formula, system, theory, remark, result
adsorbate-free Co(0001), "surface Co atom (bonded to 9 Co, and to F of the adsorbate; 0.1 Å above the adsorbate-free surface's top heavy atom; one of 3 alike) beside reacted CF2 (split into CF (on Co) and F (on Co)), adsorption density 1.19 nm⁻²", RPBE ΔSCF on r²SCAN+rVV10 geometries, "its lab check passed, but had no case like this; its calibration, in a metal, may not carry over; other products may be lower; about the mean of a spin-split line", Co 2p3/2 core-level binding energy relative to E_F (calibrated against one experimental peak) 778.12 eV
clean α-Al₂O₃(0001) surface, "Co atom (in C11H10Co2O5; bonded to 4 C and Co, and to O of the surface) of the adsorbed product of the step CCTBA → CO* + C11H10Co2O5* (CCTBA dissociates at its Co-C bond), adsorption density 0.73 nm⁻²", HSE06 ΔSCF on r²SCAN+rVV10 geometries, "its lab check passed, but had no case like this; its calibration, in a metal, may not carry over; the product may have lower forms; less sure for a transition metal in a compound", "E_B(Co 2p3/2) (adsorbate-free surface E_vac = 0, calibrated to one experimental line) 785.56 eV"
clean (001) face of HfO₂ in the monoclinic phase, "Co atom (bonded to 7 C, and to 2 Hf of the surface) of intact adsorbed CoCp(CO)2, adsorption density 0.95 nm⁻²", PBEsol ΔSCF on r²SCAN+rVV10 geometries, "its lab check passed, but had no case like this; the surface is metastable, as it has a lower form; its calibration, in a metal, may not carry over; a bond of the surface opens; less sure for a transition metal in a compound", "E_B(Co 2p3/2) (adsorbate-free surface E_vac = 0, calibrated to one experimental line) 785.10 eV"
clean Si-Co-Si trilayer-terminated CoSi₂(111), "surface Co atom (bonded to 7 Si, and to Ga of the adsorbate; 0.5 Å below the adsorbate-free surface's top heavy atom) beside intact adsorbed GaCl3, adsorption density 0.91 nm⁻²", PBEsol ΔSCF on r²SCAN+rVV10 geometries, "its lab check passed, but had no case like this; partly dissociated, with a bond stretched by over 18%; its calibration, in a metal, may not carry over; at best metastable, as a reacted form is lower", Co 2p3/2 core-level binding energy relative to E_F (calibrated against one experimental peak) 778.69 eV